DFT results

PBEsol run on LiO (space group Pnma), (001) surface, 15.4 Å film finished: ionization energy = 3.9 eV